Simulation summary

- CH3C(C)CH adsorbed on Ru(0001) precovered with 9.8 O per nm², 1.02 nm² cell: rev-vdW-DF2 smallest bond length between C of the adsorbate and Ru of the surface 1.98 Å, longest C-C bond length in the adsorbate 1.50 Å, C–H bond length in the adsorbate 1.10 Å